First-principles data

Q: What does GGA-PBE give for intermetallic HfCo$_{4}$Al$_{8}$ [I4/mmm]?
A: The volume is 13.8 Å³/atom.